First-principles data

| formula | theory | remark | formation energy per atom (ΔE$_{f}$) [eV atom⁻¹] |
|---|---|---|---|
| a-AlMgSiTiO$_{x}$ (Al:Mg:Si:Ti = 56:25:11:8) | DFT (r2SCAN) | a learned potential made the glass | -3.051 |